Simulation summary

| compound | symmetry | case | theory | result |
|---|---|---|---|---|
| SrPtIrO₆ | P312, #149 | 193Ir Mössbauer spectrum | DFT (r2SCAN) | δ_IS (Ir, rel. to Ir metal) 0.62 mm/s |
| Mn₃Ir | P4/mmm, #123 | 193Ir Mössbauer spectrum | DFT (r2SCAN) | δ_IS (Ir, rel. to Ir metal) 0.20 mm/s |
| Li4SnIrO6 | C2 | 193Ir Mössbauer spectrum | DFT (r2SCAN) | δ_IS (Ir, rel. to Ir metal) -0.99 mm/s |
| MoFe₄Ir | F4̄3m, #216 | 193Ir Mössbauer spectrum | DFT (r2SCAN) | δ_IS (Ir, rel. to Ir metal) 0.25 mm/s; Ir Mössbauer ΔE_Q 0.00 mm/s |
| SrIr2Zn3 | P6/mmm | 193Ir Mössbauer spectrum | DFT (r2SCAN) | δ_IS (Ir, rel. to Ir metal) -0.09 mm/s |
| LaRhIrGa2 | I-4m2 | 193Ir Mössbauer spectrum | DFT (r2SCAN) | δ_IS (Ir, rel. to Ir metal) -0.04 mm/s |
| Y₂IrGa₂ | C2/m, #12 | 193Ir Mössbauer spectrum | DFT (r2SCAN) | δ_IS (Ir, rel. to Ir metal) 0.65 mm/s |
| AcIrSbO | P4/nmm, #129 | 193Ir Mössbauer spectrum | DFT (r2SCAN) | δ_IS (Ir, rel. to Ir metal) -1.06 mm/s |
| MgIrPtB | Amm2 | 193Ir Mössbauer spectrum | DFT (r2SCAN) | δ_IS (Ir, rel. to Ir metal) -0.14 mm/s |
| IrSb3S6 | P21/m | 193Ir Mössbauer spectrum | r²SCAN+rVV10 | δ_IS (Ir, rel. to Ir metal) -0.72 mm/s |
| W₃Ru₃Ir₂ | Pmmm, #47 | 193Ir Mössbauer spectrum | DFT (r2SCAN) | δ_IS (Ir, rel. to Ir metal) 1.11 mm/s |
| RuRh₂IrGa₄ | R3̄m, #166 | 193Ir Mössbauer spectrum | DFT (r2SCAN) | δ_IS (Ir, rel. to Ir metal) -1.04 mm/s |
| NaIr₄P₁₂ | Im3̄, #204 | 193Ir Mössbauer spectrum | DFT (r2SCAN) | δ_IS (Ir, rel. to Ir metal) 0.34 mm/s |
| Co₂RuIr₂ | P3̄m1, #164 | 193Ir Mössbauer spectrum | DFT (r2SCAN) | δ_IS (Ir, rel. to Ir metal) 0.70 mm/s |
| Y₂Ni₃IrSi₄ | P4̄m2, #115 | 193Ir Mössbauer spectrum | DFT (r2SCAN) | δ_IS (Ir, rel. to Ir metal) 0.46 mm/s |
| HfIrPdGa | F-43m | 193Ir Mössbauer spectrum | DFT (r2SCAN) | δ_IS (Ir, rel. to Ir metal) 0.95 mm/s; Ir Mössbauer ΔE_Q 0.00 mm/s |
| Mo2Ni5Ir2 | P-1 | 193Ir Mössbauer spectrum | DFT (r2SCAN) | δ_IS (Ir, rel. to Ir metal) 1.20 mm/s |
| Na₃Sc₂IrO₆ | C2/m, #12 | 193Ir Mössbauer spectrum | DFT (r2SCAN) | δ_IS (Ir, rel. to Ir metal) -2.23 mm/s |
| Y₂WIr₃ | P6₃/mmc, #194 | 193Ir Mössbauer spectrum | DFT (r2SCAN) | δ_IS (Ir, rel. to Ir metal) 1.26 mm/s |
| YIrSn₃ | I4mm, #107 | 193Ir Mössbauer spectrum | DFT (r2SCAN) | δ_IS (Ir, rel. to Ir metal) -0.44 mm/s |
| Sc₃IrGa₂Al₃ | P6̄2m, #189 | 193Ir Mössbauer spectrum | DFT (r2SCAN) | δ_IS (Ir, rel. to Ir metal) 0.98 mm/s |
| Y₂IrAuC | P4/mmm, #123 | 193Ir Mössbauer spectrum | DFT (r2SCAN) | δ_IS (Ir, rel. to Ir metal) 1.37 mm/s |
| BiScIrO₆ | P3̄1c, #163 | 193Ir Mössbauer spectrum | DFT (r2SCAN) | δ_IS (Ir, rel. to Ir metal) 0.64 mm/s |
| K₃LuIr₂O₉ | P6₃/mmc, #194 | 193Ir Mössbauer spectrum | DFT (r2SCAN) | δ_IS (Ir, rel. to Ir metal) 0.83 mm/s |
| BaIr2AsP | I4mm | 193Ir Mössbauer spectrum | DFT (r2SCAN) | δ_IS (Ir, rel. to Ir metal) -0.65 mm/s |
| AlIrCl6 | C2 | 193Ir Mössbauer spectrum | r²SCAN+rVV10 | δ_IS (Ir, rel. to Ir metal) -1.94 mm/s |
| La3IrAu2 | C2/m | 193Ir Mössbauer spectrum | DFT (r2SCAN) | δ_IS (Ir, rel. to Ir metal) 3.64 mm/s |
| Sr₂Ni₃IrSn₄ | P4̄m2, #115 | 193Ir Mössbauer spectrum | DFT (r2SCAN) | δ_IS (Ir, rel. to Ir metal) -0.18 mm/s |
| LaIr₂Sn₂ | I4/mmm, #139 | 193Ir Mössbauer spectrum | DFT (r2SCAN) | δ_IS (Ir, rel. to Ir metal) 0.74 mm/s |
| PuIr₃B₂ | P6/mmm, #191 | 193Ir Mössbauer spectrum | DFT (r2SCAN) | δ_IS (Ir, rel. to Ir metal) -0.13 mm/s |
| NaCa₃IrO₆ | R3̄c, #167 | 193Ir Mössbauer spectrum | DFT (r2SCAN) | δ_IS (Ir, rel. to Ir metal) 0.13 mm/s |
| AuIrS₂ | P6₃/mmc, #194 | 193Ir Mössbauer spectrum | DFT (r2SCAN) | δ_IS (Ir, rel. to Ir metal) -0.40 mm/s |